Computed values

Calculations on Ni(111) on MgO(001) (rock salt structure) with r²SCAN+rVV10 yield an interface spacing of 2.41 Å.